Computed values

| Formula | Symmetry | System | Theory | Remark | Result |
|---|---|---|---|---|---|
| Ba2Ir3AgSn4 | C222, no. 21 | Al replacing Sn (AlSn) (site 1 of 3), substituted fraction x = 1/12 | r²SCAN | - | ΔE_sub -0.08 eV |
| MgPb2SSe2 | Imm2 | (010) surface, 5.9 Å film | HSE | - | ionisation energy 4.67 eV |
| SrRu2Ge2 | I4/mmm | - | r²SCAN | - | volume per atom 19.3 Å³ per atom |
| silicon monotelluride | P-3m1, no. 164 | - | MS-PBEl | - | D(E) averaged from about 0.4 eV below to about 0.4 eV above EF 0.218 states/eV per atom |
| ordered Cd0.5Zn0.5S | I-42d, no. 122 | (110) surface, 6.0-Å-thick slab | HSE | - | ionisation energy 6.59 eV |
| RuCo5Al6 | Cmmm, no. 65 | - | SevenNet-0 (machine-learned potential) | - | lowest zone-center optical phonon frequency (negative if imaginary) 102.6 cm^-1 |
| ordered Ga0.75Al0.25BN2 | Cm, no. 8 | - | r²SCAN+rVV10 | - | lattice constant a 6.310 angstrom; lattice parameter b 5.637 angstrom; unit-cell edge length c 8.661 angstrom |
| Al5Se8 | - | film with its surfaces parallel to the (001) planes, thickness ≈ 10 Å, Te substituted for the outermost Se | HSE | doubtful | electron work function 5.68 eV |
| Hf2RhZn | P4/mmm, no. 123 | - | GGA-PBEsol | - | B0 154 GPa |
| FeCo2InN | P2/m, no. 10 | Cr replacing Co (CrCo), substituted fraction x = 1/12 | mBEEF | doubtful: it includes the strain energy of another functional's geometry | ΔE_sub -0.21 eV |
| TiMn2Ga5 | I4/mmm, no. 139 | (100) surface, 3.8-Å-thick slab | vdW-DF-C09 | doubtful: it includes the strain energy of another functional's geometry | surface energy γ 1.85 J m-2 |
| 2H-tantalum disulfide | - | free-standing 2D crystal, 4-layer | r²SCAN | doubtful: the average over energy may be far from the value at the Fermi level itself, and can even change the other way | D(E) averaged from about 0.2 eV below to about 0.2 eV above EF 0.757 states/eV per atom |
| Tl3In2I5 | C2/m, no. 12 | neutral antisite In on the Tl sublattice (InTl) (site 2 of 2), 30-atom supercell, elemental reference states | PET-OMAD-S (machine-learned potential) | - | energy of formation 0.39 eV |
| In2GaTeSe2 | P3m1, no. 156 | - | rev-vdW-DF2 | - | formation energy from the elements -0.41 eV per atom |
| ordered W0.75Mo0.25 | P4/mmm, no. 123 | neutral antisite Mo on the W sublattice (MoW) (next to 4 Mo and 4 W), periodic cell with 32 atoms | optB88-vdW | - | D(E) averaged from about 0.4 eV below to about 0.4 eV above EF 0.550 states/eV per atom |
| Pt3Se4 | R-3m | I substituting for Se (site 2 of 2), 1 in 16 | vdW-DF3-opt1 | - | ΔE_sub 0.14 eV |
| Sr2Cu3ZnSn4 | C222 | Al substituting for Sn (site 1 of 3), 1 in 12 | r²SCAN | - | lattice constant a 6.317 angstrom; lattice parameter b 6.297 angstrom; unit-cell edge length c 11.15 angstrom; mean dopant-site bond length (CN = 4) 2.593 angstrom; volumetric strain based on volume per atom -1.233 % |
| AgCu3 | R-3m, no. 166 | Li replacing Ag (LiAg), with 12.5% lithium | GGA-PBEsol | - | D(E) averaged from about 0.4 eV below to about 0.4 eV above EF 0.277 states/eV per atom |
| BaCuBiSe3 | P2_1/m, no. 11 | - | MACE-MPA-0+D3(BJ) (machine-learned potential) | - | volume per atom 27.5 Å³ per atom |
| Pt2Ga2Al | P-3m1, no. 164 | Si replacing Ga (SiGa), substituted fraction x = 1/18 | r²SCAN | - | D(E) averaged from about 0.4 eV below to about 0.4 eV above EF 0.181 states/eV per atom |
| Cd2Zn2S3Se | Fmm2 | - | DFT-LDA | doubtful: it includes the strain energy of another functional's geometry | formation energy from the elements -0.70 eV per atom |
| LaTa2Fe3 | P4/mmm | (110) surface, 8.6 Å film | HSE | doubtful | electron work function 3.54 eV |
| CaY2O2 | I4/mmm, no. 139 | (101) surface, 11.3-Å-thick slab | GGA-PBEsol | - | surface energy γ 0.79 J m-2 |
| Y2IrSi | Amm2, no. 38 | (010) surface, 8.3-Å-thick slab | r²SCAN+D3(BJ)-ATM+SOC | - | electron work function 3.53 eV |